A (11-20) film of PdTe (palladium monotelluride) (~10 Å thick, outermost Pd replaced by Ni) was studied in DFT (PBEsol), where its near-Fermi-level density of states (DOS, window half-width ≈ 0.2 eV) equals 0.610 states/eV per atom.

baddeleyite titanium dioxide(001) surface (d_slab = 7.5 Å) was studied in DFT (PBE), where its electron affinity equals 4.80 eV. When TiO2 (rutile, P42/mnm) is measured, the electron affinity is 3.9 eV (approximate).

Br_S (site 1 of 4) in Mo3ReS8 (Pmm2, #25) (Br doping level: 3.12%) was studied in vdW-DF-cx, where its near-Fermi-level density of states (DOS, window half-width ≈ 0.4 eV) equals 0.301 states/eV per atom.

Within PW91, neutral V_Li (site 2 of 2) in ordered LiTa0.5Nb0.5O3 (R3, #146) (40-atom supercell) is found to have a total magnetization of the cell of 1 μ_B and a largest single-site spin moment (m_max) of 0.127 μ_B.

Ti3TaSi8 (Cm, #8) was studied in r2SCAN meta-GGA, where its near-Fermi-level density of states (DOS, window half-width ≈ 0.4 eV) equals 0.303 states/eV per atom.

A sheet of BAs (P63/mmc) (2 layers) was studied in DFT-LDA, where its ionization potential (IP) equals 5.22 eV.

The (11-20) surface of YScAlN3 (P3m1) (4.8 Å film) was studied in DFT (PBEsol), where its electron affinity equals 2.86 eV.

Within DFT (PBE), Li2AgP (P6_3/mmc, #194) is found to have a near-Fermi-level density of states (DOS, window half-width ≈ 0.4 eV) of 0.066 states/eV per atom.

A sheet of InCr3O4Cl4 (Pmm2, #25) (1 ML) was studied in r²SCAN+rVV10 (remark: doubtful: it includes the strain energy of another functional's geometry), where its heat of formation equals -1.91 eV per atom.

A neutral Ge vacancy (site 4 of 5) in SnGe5Si2 (P3m1) (32-atom cell, from the pure elements) was studied in SevenNet-l3i5 (machine-learned potential), where its formation enthalpy equals 1.37 eV.

Within DFT (PBE), N substituting for O (4-fold site) in Sr2RuSnO6 (I4/m) (8.33% N) (remark: not the ground state) is found to have a near-Fermi-level density of states (DOS, window half-width ≈ 0.4 eV) of 0.417 states/eV per atom and a largest single-site spin moment (m_max) of 1.470 μ_B.

A neutral W-on-Ge antisite in WMoGeSi3 (P4mm) (24-atom cell) was studied in DFT (PBE), where its near-Fermi-level density of states (DOS, window half-width ≈ 0.4 eV) equals 0.321 states/eV per atom.

Within r2SCAN meta-GGA, Cd_Ga (next to 1 Ga and 3 Te) in a sheet of ordered GaTe0.5Se0.5 (Cd doping level: 25%) is found to have a thickness t measured between outermost atomic centres of 5.461 Å, a mean dopant-site bond length (CN = 4) of 2.772 Å and a ΔA_atom/A_atom of -2.450 %.

Within DFT (PBE), Sb_Te (next to 1 Cd and 3 Mg) in ordered Cd0.5Mg0.5Te (P3m1, #156) (sublattice concentration 1/18) is found to have a substitutional energy of 2.15 eV.

A sheet of ordered SnS1.5Se0.5 (C2/m, #12) (1 ML) was studied in TPSS, where its ionization potential (IP) equals 6.27 eV.

Neutral V_O (site 2 of 3) in ordered Hf0.75Ti0.25O2 (C222, #21) (36 atoms per supercell, pure elements as reference) was studied in DFT (PBE), where its formation enthalpy equals 6.56 eV.